Calculated properties

GGA-PBE predicts that NiTaTe2 in Pmna, orthorhombic has an enthalpy of formation of -0.4 eV/atom.
r²SCAN+U+rVV10 gives Mn4AsCl5 in P2/m, monoclinic an enthalpy of formation of -1.2 eV/atom.
r²SCAN gives BaNiP in P63/mmc, hexagonal an enthalpy of formation of -0.9 eV/atom.
r²SCAN+U gives Cs2MoO3(SeO3) in Pnma, orthorhombic an enthalpy of formation of -1.8 eV/atom.
r²SCAN predicts that LiCuSe in F-43m, cubic has an enthalpy of formation of -0.7 eV/atom.
r²SCANh gives Cs2HfS3 in Cmcm, orthorhombic an enthalpy of formation of -1.8 eV/atom.
r²SCAN predicts that Ag3F8 in P-1 has an enthalpy of formation of -1.2 eV/atom.
Experimentally, Ni3Al (Pm-3m) has a formation enthalpy of -150.8 kJ/mol (α'). BEEF-vdW predicts that γ′-Ni3Al in Pm-3m has an enthalpy of formation of -0.4 eV/atom.
r²SCAN+U gives Ba2CoUO6 in Fm-3m, cubic an enthalpy of formation of -3.0 eV/atom.
r²SCAN predicts that TiFeCoAl in F-43m has an enthalpy of formation of -0.5 eV/atom.
LDA predicts that HgPd(CN)2 in Imm2, orthorhombic has an enthalpy of formation of 0.5 eV/atom.
r²SCAN+rVV10 predicts that K2Ga3Te4 in R-3m, rhombohedral has an enthalpy of formation of -0.7 eV/atom.
r²SCAN+rVV10 predicts that Ba3In2S5Cl2 in Amm2, orthorhombic has an enthalpy of formation of -1.9 eV/atom.
r²SCAN predicts that Sr2CoO4 in I4/mmm, tetragonal has an enthalpy of formation of -2.3 eV/atom.
r²SCAN+rVV10 gives H8P2O9 in P1, triclinic (nonmagnetic calculation) an enthalpy of formation of -1.5 eV/atom.
Measurements on B2O3 (phase not stated) find a formation enthalpy of -1263 kJ/mol (298 K). HSE gives boron trioxide (B2O3) in Cm, monoclinic an enthalpy of formation of -2.5 eV/atom.
r²SCANh predicts that Cu2MgSe2 in P-3m1, trigonal has an enthalpy of formation of -0.7 eV/atom.
GGA-PBE gives Y5Ga3 in P63/mcm, hexagonal an enthalpy of formation of -0.5 eV/atom.
GGA-PBE gives sodium yttrium bromide (Na3YBr6) in R3, rhombohedral an enthalpy of formation of -1.7 eV/atom.
r²SCAN predicts that Lu5Pb3 in P63/mcm has an enthalpy of formation of -0.6 eV/atom.
r²SCAN+D4 predicts that AlOF in Pmmn has an enthalpy of formation of -3.5 eV/atom.
r²SCAN predicts that BaMg2(PO4)2 in R-3, rhombohedral has an enthalpy of formation of -3.0 eV/atom.
r²SCAN+U gives CoGeF8 in P-43m, cubic an enthalpy of formation of -2.1 eV/atom.
r²SCAN gives GdCo2S in P4mm, tetragonal an enthalpy of formation of -0.6 eV/atom.
r²SCANh predicts that Mg5SeS4 in I-4, tetragonal has an enthalpy of formation of -1.6 eV/atom.
r²SCAN+rVV10 gives SbAsO3 in R3 an enthalpy of formation of -1.3 eV/atom.
When Ni2SiO4 (Fd-3m) is measured, the formation enthalpy is -328 kcal/mol (spinel, 298 K). r²SCAN+U gives Ni2SiO4 in Fd-3m an enthalpy of formation of -2.0 eV/atom.
r²SCAN+U predicts that Ra3Fe2O7 in Ccce has an enthalpy of formation of -2.2 eV/atom.
r²SCAN+U gives RaMnO2 in P41212, tetragonal an enthalpy of formation of -2.3 eV/atom.
GGA-PBE predicts that LiBeBrCl2 in Cmc21, orthorhombic has an enthalpy of formation of -1.5 eV/atom.
r²SCAN+rVV10 gives NaZn2InSe4 in R-3m an enthalpy of formation of -0.9 eV/atom.
HSE predicts that CsLaMgF6 in F-43m has an enthalpy of formation of -3.7 eV/atom.